First-principles data

crystal & symmetry & case & theory & remark & result \\
\hline
wurtzite AlN & P63mc & Y on Al's site next to a vacancy of Al, net spin 1 μB at charge -2 and 0 μB at charge -3, in a metastable form at charge -3 & DD-r²SCAN & such values missed their lab check & relaxation energy (charge -2, from the geometry of charge -3) 1.27 eV; Huang Rhys factor (charge -2, from the geometry of charge -3) 23; effective phonon energy (charge -2, along the -2/-3 configuration coordinate) 50 meV; relaxation energy (charge -3, from the geometry of charge -2) 1.00 eV; Huang Rhys factor (charge -3, from the geometry of charge -2) 21; effective phonon energy (charge -3, along the -2/-3 configuration coordinate) 41 meV \\
a-InGaZnO₄ (low density, 5.24 g/cc) & - & H atom (neighbours Ga at 1.65 Å (which has 3 O), Zn at 1.76 Å (3 O); nearest O at 2.56 and 2.62 Å) at an O vacancy holding one H (charge -1; as H on metal; the missing O was bonded to 1 In, 1 Ga and 1 Zn; nearest metals Ga at 1.8 Å, Zn at 2.1 Å, In at 2.3 Å, Zn at 2.9 Å and Zn at 3.2 Å) & LAK on r²SCAN geometries & such values missed their lab check, which had only other elements; a learned potential made the glass; it may ionize in a larger cell; metals trap two of the electrons, and in HSE06 such forms are almost never as stable as charge +1 & quadrupole coupling C_Q of ²H 0.082 MHz; field-gradient asymmetry η 0.18 \\
a-GaZnO (Ga:Zn = 1:2) & - & O atom (neighbours Zn at 1.87 Å (which has 4 O), Zn at 1.88 Å (4 O), Zn at 1.93 Å (4 O); 2.84 Å from the defect) at an O vacancy holding one H (charge -1; as H on metal; the missing O was bonded to 4 Zn; nearest metals Zn at 1.6 Å, Zn at 1.8 Å, Zn at 1.9 Å, Zn at 2.1 Å and Zn at 2.9 Å) & HSE06 on r²SCAN geometries & such values missed their lab check; a learned potential made the glass; it may ionize in a larger cell; metals trap two of the electrons, and in HSE06 such forms are almost never as stable as charge +1 & quadrupole coupling C_Q of ¹⁷O 4.48 MHz; field-gradient asymmetry η 0.57 \\
adsorbed tungsten cluster of 2 atoms on clean InP(110) & - & lowest-energy structure found, surface reactions included & rev-vdW-DF2 & the same calculation in r2SCAN+rVV10 missed its lab check; an atom lies within the surface; it reacts with the surface, and a lower structure may well be missing & binding energy per atom against isolated adatoms (positive if bound) 0.32 eV; energy per atom relative to the bulk metal 2.32 eV; binding energy per atom against free atoms (positive if bound) 6.42 eV \\
amorphous 1:1:4 indium-gallium-zinc oxide & - & O atom (of a hydroxyl; neighbours Zn at 2.02 Å (which has 4 O), Zn at 2.09 Å (4 O), In at 2.27 Å (5 O); H at 0.982 Å; 0.98 Å from the defect) at an O vacancy holding two H (charge +2; as one H on metal and a hydroxyl; the missing O was bonded to 1 In and 3 Zn; nearest metals Zn at 1.9 Å, Zn at 2.0 Å, Zn at 2.4 Å, In at 2.6 Å and Ga at 3.1 Å) & HSE06 ΔSCF on r²SCAN geometries & a learned potential made the glass; without the cell's charged background, about 0.2 eV higher per unit of positive charge & core-level O 1s binding-energy shift (relative to its element's mean in the defect-free film) 1.51 eV \\
the gas-phase dissociation Rh(C2H4)(CO)⁻ → Rh(C2H4)⁻ + CO & - & - & ωB97M-V//ωB97X-D3(BJ) & not checked against measurements; unsure, as CCSD(T) disagrees; spin-contaminated & dissociation energy at 0 K 2.61 eV \\
W in place of one Si atom in the top plane of the Si-terminated tetragonal WSi2(112) surface & - & - & rev-vdW-DF2 & - & height of W above the clean surface's top atoms 0.02 Å; displacement of W from the lattice site 0.09 Å; distance from W to the nearest Si 2.56 Å; distance from W to the nearest W 2.58 Å; Bader charge of W 0.23 e; largest displacement of a host atom 0.17 Å \\
the gas-phase dissociative ionization e⁻ + CH → C⁺ + H + 2 e⁻ & - & - & ωB97M-V//ωB97X-D3(BJ) & not checked against measurements & thermochemical threshold energy at 0 K 14.76 eV \\
Si(100)-(2×1), with one H on each dimer atom & - & reaction Si-H* + Sn(NMe2)4 → Si-Sn(NMe2)3* + HNMe2 (ligand exchange on a hydrogen-ended surface), 1.18 nm² cell & rev-vdW-DF2//r²SCAN+rVV10 & not checked against measurements & activation barrier (from the adsorbed state) 0.44 eV; transition-state energy (relative to the separated reactants) -0.16 eV; reverse barrier (from the adsorbed products) 1.08 eV; overall barrier (largest rise from any state to a later one, desorption included) 0.44 eV \\
gaseous AsH3 & - & name: arsine & ωB97X-D3(BJ) & - & zero-point energy 0.609 eV \\
amorphous 1:4:1 indium-gallium-zinc oxide & - & O atom (bonded to 2 Ga and 1 Zn; 3.70 Å from the defect) at interstitial H (charge +1; as a hydroxyl; nearest metals Ga at 2.5 Å, Zn at 2.5 Å, In at 3.0 Å, Ga at 3.4 Å and In at 3.4 Å) & DFT-r2SCAN & not checked against measurements; a learned potential made the glass; without the cell's charged background, about 0.2 eV higher per unit of positive charge; with the core hole its sign may differ & initial-state O 1s binding-energy shift (relative to its element's mean in the defect-free film) 0.01 eV; initial-state O 1s binding-energy shift (relative to the same atom without the defect) 0.28 eV \\
RuSi & Pm-3m & free-standing 0.78 nm diameter [110] nanowire, 16 atoms per repeat, as Ru8Si8 & DFT-r2SCAN & this method missed its lab check on elements' work functions; magnetic here, unlike the bulk, perhaps spuriously & work function 4.53 eV \\
amorphous form of Ga₂O₃ & - & Ga atom (neighbours O at 1.93, 1.97 and 1.98 Å; nearest metal Ga at 2.84 Å; 1.6 Å from the defect) with the most spin in its sphere at an O vacancy (charge +1; the missing O was bonded to 3 Ga; nearest metals Ga at 1.6 Å, Ga at 2.8 Å, Ga at 2.9 Å, Ga at 3.2 Å and Ga at 3.3 Å) & LAK on r²SCAN geometries & not checked against measurements; a learned potential made the glass; the isotropic part lacks core polarization; this form is never the stable one in HSE06 & isotropic ⁶⁹Ga hyperfine coupling 5475 MHz; principal ⁶⁹Ga hyperfine value (smallest in size) 5406 MHz; principal ⁶⁹Ga hyperfine value (middle in size) 5410 MHz; principal ⁶⁹Ga hyperfine value (largest in size) 5611 MHz \\
β-Si₃N₄ (0001) surface with NH₂ and NH densities of 6.0 and 6.0 nm⁻², respectively & - & reaction N-SiH2I* + NH3 → N-SiH2(NH2)* + HI (co-reactant's ligand exchange; following N-H* + SiH2I2 → N-SiH2I* + HI; the grafted Si is bonded to one NH of the surface), 1.50 nm² surface cell & r²SCAN+rVV10 & - & zero-point correction to the activation barrier (from the adsorbed state) 0.04 eV; zero-point correction to the transition-state energy (relative to the separated reactants) 0.10 eV; zero-point correction to the adsorption energy before reaction 0.07 eV; zero-point correction to the reaction energy (from the separated reactants to the separated products) -0.09 eV \\
aqueous-phase Si–H bond breaking induced by HF₂⁻ in the SiH(GeH₃)₂–H cluster representing SiGe & - & explicit solvation by 3 further H2O, 1 mol dm⁻³ etchant, by an associative mechanism & PBE0-D3(BJ)/SMD//B3LYP-D4 & this method missed its lab check; the change with temperature is unreliable & log10 of the Eyring rate per bond in s⁻¹ (80 °C, 1 mol/L of etchant) -0.3 \\
free pair of neutral bromine and tin atoms & - & lowest-energy electronic solution found, classical scattering integral over the repulsive part of the pair potential, energy as E_CM & scalar-relativistic MP2 & not checked against measurements & momentum-transfer cross section (at 100 eV) 4.97 Å²; momentum-transfer cross section (at 300 eV) 3.13 Å²; momentum-transfer cross section (at 1000 eV) 1.76 Å²; momentum-transfer cross section (at 3000 eV) 0.913 Å² \\